We ran r2SCAN+D3(BJ) on ordered Cs0.25Rb0.5K0.25F [Imm2] (remark: doubtful) and found that its hole effective mass (harmonic mean over directions) is 3.418 m₀. We ran SCAN+rVV10 on Hf2TiSiC4 [P3m1] (remark: doubtful) and found that its hole effective mass (harmonic mean over directions) is 3.269 m₀. We ran r²SCAN on ordered Cd2PbS0.5Se2.5 [P3m1] and found that its hole effective mass (harmonic mean over directions) is 1.146 m₀. When PtK2SeS [C2/c] is calculated with r2SCAN+SOC (remark: doubtful), the hole effective mass (harmonic mean over directions) is 1.611 m₀. When ordered Hg0.25Zn0.75Te [P3m1] is calculated with PBEsol+U, the hole effective mass (harmonic mean over directions) is 0.189 m₀. We ran rev-vdW-DF2 on AlSbSiS [P3m1] (remark: doubtful) and found that its hole effective mass (harmonic mean over directions) is 0.214 m₀. We ran GGA-PBEsol on KCd2InSe2S2 [Fmm2] and found that its hole effective mass (harmonic mean over directions) is 0.456 m₀, its G_H is 8.98 GPa, its E_Hill is 24.70 GPa, its polycrystalline Poisson's ratio ν (Hill average) is 0.376 and its isotropic aggregate V_P is 3.201 km s⁻¹. We ran r²SCAN on PdBaO3 [P6_3mc] (remark: doubtful) and found that its hole effective mass (harmonic mean over directions) is 3.204 m₀. We ran GGA-PBEsol on SrPtO3 [Cmcm] (remark: doubtful) and found that its hole effective mass (harmonic mean over directions) is 1.753 m₀. When AlSc2N3 [Pmmm] is calculated with DFT-LDA (remark: doubtful: the gap is so narrow that the bands may be inverted), the hole effective mass (harmonic mean over directions) is 0.271 m₀. We ran TASK on AlAsSiSe [P3m1] and found that its hole effective mass (harmonic mean over directions) is 0.540 m₀. When ordered GaP0.2As0.6Sb0.2 [Imm2] is calculated with optB86b-vdW (remark: doubtful: the gap is so narrow that the bands may be inverted), the hole effective mass (harmonic mean over directions) is 0.056 m₀. We ran GLLB-SC on Zn2BaP2 [P-3m1] and found that its hole effective mass (harmonic mean over directions) is 0.242 m₀. We ran optB88-vdW on ordered ZnGe0.5Si0.5P2 [I-4] and found that its hole effective mass (harmonic mean over directions) is 0.269 m₀. When PbPt2Ti2Si [P-4m2] is calculated with vdW-DF-C09, the hole effective mass (harmonic mean over directions) is 0.651 m₀. When IrPbNaH6 [P3m1] is calculated with r²SCAN, the hole effective mass (harmonic mean over directions) is 1.382 m₀. We ran r²SCAN on ordered AgAlTe0.5S1.5 [C2] (remark: doubtful) and found that its hole effective mass (harmonic mean over directions) is 1.369 m₀. We ran MS-B86bl on SrCaGe2TeS3 [Pm] (remark: doubtful) and found that its hole effective mass (harmonic mean over directions) is 1.525 m₀. When Cs2CdSnI6 [Fm-3m] is calculated with GGA-PBEsol, the hole effective mass (harmonic mean over directions) is 0.395 m₀, the G_H is 8.69 GPa, the E_Hill is 22.85 GPa, the elastic stiffness coefficient c11 is 39.15 GPa and the elastic stiffness coefficient c12 is 11.22 GPa. When ordered Al3.5Ga0.5CO4 [Cm] is calculated with r2SCAN+D4 (remark: doubtful), the hole effective mass (harmonic mean over directions) is 5.926 m₀. When Na2Ca2SbBi [P4mm] is calculated with HSE (remark: doubtful), the hole effective mass (harmonic mean over directions) is 1.081 m₀. When TlK2PO4 [Imm2] is calculated with GGA-PBEsol (remark: doubtful), the hole effective mass (harmonic mean over directions) is 1.310 m₀. When TiLa2BaO6 [R3] is calculated with r²SCAN, the hole effective mass (harmonic mean over directions) is 1.662 m₀, the G_H is 33.81 GPa, the E_Hill is 90.80 GPa, the elastic stiffness coefficient c11 is 202.4 GPa and the elastic stiffness coefficient c12 is 119.5 GPa. We ran r²SCAN on B5N2As3 [Imm2] (remark: doubtful: the gap is so narrow that the bands may be inverted) and found that its hole effective mass (harmonic mean over directions) is 0.257 m₀.